Simulation summary

Q: What does PET-OMat-S (machine-learned potential) give for V₂EuBaO₆ (P4/mmm)?
A: The lowest zone-center optical phonon frequency (negative if imaginary) is -69.81 cm-1.

Task: estimate the CHGNet 0.3.0 (machine-learned potential) result for PtPd (P4/mmm) (lattice fixed to that of NiPt).
Answer: lowest zone-center optical phonon frequency (negative if imaginary) 175.4 cm-1

Q: What does DFT (PBE) give for GaAlBAs3 (P3m1) (+1.6% biaxial strain in the (0001) plane, other dimensions held)?
A: The lowest zone-center optical phonon frequency (negative if imaginary) is 61.71 cm-1.

Q: What does PET-MAD-S 1.6+D3(BJ) (machine-learned potential) give for 2H-copper indium oxide (P6₃/mmc) (-0.8% (11-20) biaxial strain)?
A: The lowest zone-center optical phonon frequency (negative if imaginary) is 30.08 cm-1.

Q: What does MACE-MPA-0 (machine-learned potential) give for GaAlSb2 (P3m1) (+1% biaxial strain in the (11-20) plane)?
A: The lowest zone-center optical phonon frequency (negative if imaginary) is 51.08 cm-1.

Q: What does Stillinger-Weber (force field) give for Zn₂Hg₂S₃Te (P3m1)?
A: The lowest zone-center optical phonon frequency (negative if imaginary) is 36.72 cm-1.

Q: What does DFT (r2SCAN) give for Nb2O5 (Pbam) (+1% uniaxial strain along [010], other dimensions held)?
A: The lowest zone-center optical phonon frequency (negative if imaginary) is 37.21 cm-1, the mean electronic dielectric constant ε∞ is 4.046 and the zero-frequency electronic refractive index (directional average) is 2.011.
Measurements on unstrained Nb2O5 (B, C2/c) find a refractive index of 2.64 (at 632.8 nm).

Q: What does MACE-MPA-0 (machine-learned potential) give for Ag₃YC (Pm-3m) (lattice fixed to that of ScAg₃C)?
A: The lowest zone-center optical phonon frequency (negative if imaginary) is -115.9 cm-1.

Task: estimate the PET-OMAD-S (machine-learned potential) result for L12 LuAl3 (Pm-3m).
Answer: lowest zone-center optical phonon frequency (negative if imaginary) 151.9 cm-1

Task: estimate the DFT (PBE) result for YPd2Si2 (I4/mmm).
Answer: lowest zone-center optical phonon frequency (negative if imaginary) 103.1 cm-1

Q: What does PET-OMat-S (machine-learned potential) give for SnNiCuAg (Pmm2) (remark: doubtful: it relaxed to a cell whose proportions differ from the given one's by over 8%)?
A: The lowest zone-center optical phonon frequency (negative if imaginary) is 42.83 cm-1.

Task: estimate the PET-OMat-S (machine-learned potential) result for Ge3Si (C2/m).
Answer: lowest zone-center optical phonon frequency (negative if imaginary) 86.33 cm-1

Q: What does SevenNet-l3i5 (machine-learned potential) give for TiW2ZrSi4 (Pmm2)?
A: The lowest zone-center optical phonon frequency (negative if imaginary) is 56.54 cm-1.

Q: What does DFT (PBE) give for VTaK₂O₆ (P4/mmm)?
A: The lowest zone-center optical phonon frequency (negative if imaginary) is -563.8 cm-1.

Task: estimate the MACE-MPA-0 (machine-learned potential) result for SrFeSnBi (I4/mmm).
Answer: lowest zone-center optical phonon frequency (negative if imaginary) -50.15 cm-1

Task: estimate the DFT (PBE) result for c-zirconium oxide (2.5 GPa).
Answer: lowest zone-center optical phonon frequency (negative if imaginary) 231.7 cm-1, mean electronic dielectric constant ε∞ 5.803, zero-frequency electronic refractive index (directional average) 2.409 and ne − no 0.000
In the lab, ZrO2 (baddeleyite, P21/c) at ambient pressure shows a size of the birefringence of 0.07 (greatest minus least index). In the lab, ZrO2 (cubic, Fm-3m) at ambient pressure shows an electronic permittivity of 4.8 and a refractive index of 2.18 (at 589 nm, cubic zirconia).